We ran HSE06+D3(BJ) on Nb2TiSnS8 [#2] (remark: doubtful: the cell and its end members may not have kept one structure) and found that its mixing enthalpy with respect to C2/m NbSnS4 and C2/m NbTiS4 is 43.65 meV atom⁻¹.